r²SCAN molecular dynamics predicts that one impact of a neutral 50 eV Ar atom on hydroxylated monoclinic HfO2 (-111) with terminal and bridging OH densities of 2.3 and 2.3 nm⁻² (incident along the normal, aimed at a point 0.1 Å from the highest Hf atom, on a line that passes 1.78 Å from O 0.7 Å below the top and 0.10 Å from Hf 1.7 Å below the top, slab at 0 K) (remark: the pseudopotentials make the closest collision's repulsion too high; one trajectory, not a mean) has a greatest depth of the Ar (below the host's highest atom, negative above it) of 0.41 Å, a closest approach of the projectile to any H atom of 2.20 Å, a closest approach of the projectile to any Hf atom of 1.38 Å and a closest approach of the projectile to any O atom of 1.98 Å.

r²SCAN molecular dynamics predicts that one impact of a neutral 35 eV Ar atom on self-supported h-BN sheet one atomic layer thick (incident along the normal, aimed at a point 0.1 Å from the middle of the widest gap between the top atoms, on a line that passes 1.35 Å from N at the top and 1.38 Å from B at the top, slab at 0 K) (remark: one trajectory, not a mean) has a greatest depth of the Ar (below the host's highest atom, negative above it) of -0.28 Å, a closest approach of the projectile to any B atom of 1.72 Å, a closest approach of the projectile to any N atom of 1.85 Å, a greatest recoil energy of any of the slab's B atoms of 2.21 eV and a greatest recoil energy of any of the slab's N atoms of 4.27 eV.